Calculated properties

Calculations on Cu3TiO4 (P2/m) with HSE06, on the structure from r²SCAN+U, of the electrons alone, at long wavelengths yield a birefringence Δn of 0.282 and an index of refraction (n) of 2.421.
Calculations on LuGaO3 (P63cm) with r²SCANh, of the electrons alone, at long wavelengths yield a birefringence Δn of 0.002 and an index of refraction (n) of 1.946.
With r²SCAN+U, of the electrons alone, at long wavelengths, we obtain for Li3Co2GaO6 (C2/m) a birefringence Δn of 0.399 and an index of refraction (n) of 2.147.
Calculations on orthorhombic perovskite BiInO3 (Pna21) with HSE06, of the electrons alone, at long wavelengths yield a birefringence Δn of 0.104 and an index of refraction (n) of 2.247.
With B3LYP, of the electrons alone, at long wavelengths, we obtain for MgZnS2 (P-4m2) a birefringence Δn of 0.028 and an index of refraction (n) of 2.095.
Calculations on Zn3MnSe4 (P-43m) with HSE06, on the structure from r²SCAN+rVV10, of the electrons alone, at long wavelengths yield a birefringence Δn of 0.000 and an index of refraction (n) of 2.423.
Calculations on GaAlN2 (P3m1) with r²SCAN, of the electrons alone, at long wavelengths yield a birefringence Δn of 0.031 and an index of refraction (n) of 2.182.
Calculations on tetragonal DyAgSe2 (I41md) with r²SCANh, of the electrons alone, at long wavelengths yield a birefringence Δn of 0.136 and an index of refraction (n) of 2.721.